Calculated properties

1. Ba2CuP2O8, (001) thin film, approximately 13 Å thick: HISS (remark: not the ground state) computed band gap 4.75 eV
2. Ca4Sb2S (I-42d), neutral interstitial calcium, relative to the pure elements, supercell of 28 atoms: PBEsol formation energy 2.86 eV
3. LaPt2Zn2 (I4/mmm), gallium at the zinc position, with 25% gallium: r2SCAN density of states within about 0.4 eV of the Fermi level 0.474 states/eV per atom
4. CaC6 (P63/mmc), lanthanum at the calcium position, substitution level 1/8: r2SCAN density of states within about 0.4 eV of the Fermi level 0.197 states/eV per atom
5. MgScZnIn (1 1 0) surface (F-43m), t_film = 12.0 Å: HSE06 (remark: doubtful) density of states within about 0.2 eV of the Fermi level 0.372 states/eV per atom
6. BaSr, (10-10) thin film, approximately 11 Å thick: r2SCAN work function 2.45 eV
7. TaCrGaC (11-20) surface (P-3m1), t_film = 7.5 Å: r2SCAN+rVV10 density of states within about 0.2 eV of the Fermi level 0.555 states/eV per atom, spin polarisation near the Fermi level 27.82 %, largest spin moment on one atom 2.604 μB
8. Ti3Co2Cu (10-10) surface (P-3m1), t_film = 3.6 Å: BEEF-vdW work function 3.77 eV